Simulation summary

Q: What does LDA give for silicon-doped Hf0.75Zr0.25O2 in the polar Pca2_1 phase, Si on 3.12% of cation sites (zero stress, single Hf23Zr8SiO64 SQS cell, homogeneous polarization switching with polar and spacer layers interchanged) (remark: not checked against measurements)?
A: The ΔE(reversed − initial), same dopant site occupancy is -1.5 meV per formula unit and the half of the polarisation reversal 2P_s along the c-axis is 52.2 μC/cm2.

Task: estimate the LDA result for polar orthorhombic (Pca21) Hf0.5Zr0.5O2 with La on 12.5% of the cation sites and Mo on 6.25% of the cation sites (stress-free, one quasi-random Hf13Zr13La4Mo2O64 cell, uniform polarization reversal through the tetragonal structure) (remark: not checked against measurements).
Answer: ΔE(reversed − initial), same dopant site occupancy 1.6 meV per formula unit and half of the polarisation reversal 2P_s along the c-axis 44.6 μC/cm2